Simulation summary

crystal	space group	system	method	remark	surface energy [J/m2]
Co3Ag	P-6m2	(11-20) surface, 5.2 Å film	MACE-MPA-0 (machine-learned potential)	-	1.60
(10-11) U2PN2 surface	P-3m1	8.7-Å-thick slab	SevenNet-0 (machine-learned potential)	-	1.64
(110) TaW2Mo4 surface	I4mm	8.9-Å-thick slab	DFT (PBEsol)	-	3.25
B3NPAs	Cm	(010) surface, 5.9 Å film	HSE06 hybrid DFT	doubtful: it includes the strain energy of another functional's geometry	0.12
(010) WIrRh surface	P21/m	8.7-Å-thick slab	HISS	doubtful: it includes the strain energy of another functional's geometry	3.03
(100) SrAg4 surface	I4/mmm	8.6-Å-thick slab	HISS+SOC	doubtful: it includes the strain energy of another functional's geometry	0.65
(100) CdCoOS surface	P4/nmm	11.2-Å-thick slab	DFT (PBEsol)	-	0.71
CaAuAl2	Cmcm	(001) surface, 14.0 Å film	r2SCAN+SOC	doubtful: it includes the strain energy of another functional's geometry	1.38
BaAg2Bi2	P4/nmm	(100) surface, 9.9 Å film	r2SCAN meta-GGA	-	0.57
(010) Y6PdCu5 surface	Cmmm	21.8-Å-thick slab	DFT (PBEsol)	-	1.20
(010) BaSbAs surface	P21/m	8.5-Å-thick slab	r2SCAN meta-GGA	-	0.38
(110) TiRuRhAl surface	F-43m	6.4-Å-thick slab	r2SCAN meta-GGA	-	2.63
(010) Nb2TiVO8 surface	Cmmm	10.0-Å-thick slab	r2SCAN meta-GGA	doubtful: the cells may differ in a second way, such as a distortion that only some of them made, so their differences needn't come from the stated change	0.56
PbSnSSe	Cm	(010) surface, 6.3 Å film	r2SCAN meta-GGA	-	0.44
(110) WIr surface	P4/mmm	9.7-Å-thick slab	DFT (PBEsol)	-	3.84
(110) L21 ZrPd2In surface	-	4.6-Å-thick slab	MS-PBEl	doubtful: it includes the strain energy of another functional's geometry	1.34